Simulation summary

1. La2GeI2 (space group P-3m1): a calculation of effective masses (r²SCAN on HSE06+D3's structure, without spin-orbit coupling) abs(E_v↑ − E_v↓) 0.00 eV